Calculations on dual cation-doped m-HfO2 (P21/c) with Gd on 6.25% and Ce on 3.12% of cation sites and charge-compensating vacancies on 1.56% of O sites (zero stress, one Hf29Gd2CeO63 special quasirandom structure (SQS)) with PBEsol (remark: not checked against measurements) yield a ΔE relative to the polar Pca2_1 phase of -35.7 meV per formula unit.